Calculated properties

HSE06 hybrid DFT predicts that Br1 Cs5 F4 in C2/m has a mean distance between the bromine site and the 6 closest atoms of 3.593 Å.
r2SCAN meta-GGA predicts that Ba1 Br1 O6 Rb1 Sr1 in R3m (remark: doubtful: two programs disagree under PBEsol) has a mean distance between the bromine site and the 6 closest atoms of 1.805 Å.